First-principles data

At the r2SCAN+rVV10 level, the band of the antisymmetric deformation of GeH3 bonded to Ge (2 modes per cell) at the reacting site before the step GeH3* → GeH* + H2(g) (at the two atoms of one dimer (Ge-GeH3 and Ge-H)) on Si(001)-(2×1) slab with the remaining surface sites passivated by hydrogen (2.4 nm² cell) (remark: not checked against measurements; this method's intensities are noisy on Si and Ge, and weak ones by twofold or more) shows an infrared intensity (per cell, field normal to the surface) of 1.7 km/mol. At the r2SCAN+rVV10 level, the band of the umbrella of CH3 bonded to C (one mode per cell) at the reacting site after the step O-H* + Si(nPr)(OMe)3 → O-Si(nPr)(OMe)2* + MeOH on amorphous SiO2 with 4.1 OH/nm² (1.5 nm² cell) (remark: not checked against measurements; one small patch, and a learned potential made the glass; the product may have lower forms) shows an infrared intensity (per cell, field normal to the surface) of 1.0 km/mol.